DFT results

- bare Mo(110), reaction MoOCl4 → MoOCl3* + Cl* at a full inhibitor layer of trimethoxy(propyl)silane (bound by Si(nPr)(OMe)3 → SiC5H13O2* + CH2O* + ½ H2; 2.0 per nm²), 1.54 nm² cell: r2SCAN+rVV10 (remark: not checked against measurements; an unconfirmed saddle; the inhibitors move aside, over an unknown barrier) transition-state energy referenced to the reactants at infinite separation -3.89 eV, energy barrier with respect to the adsorbed state 0.18 eV